Calculations on a tin-on-gallium substitution (10-fold site) in orthorhombic Al8Ga3La3 in Immm (1 in every 9 substituted) with LDA (remark: doubtful: it includes the strain energy of another functional's geometry) yield an energy of substitution of 0.46 eV.
With HSE06, we obtain for a (001)-oriented film of LaPd4Sn6 (approximately 10 Å thick, indexed in the ordered unit cell, with In on the outermost Sn sites) a calculated band gap Eg of 0.00 eV.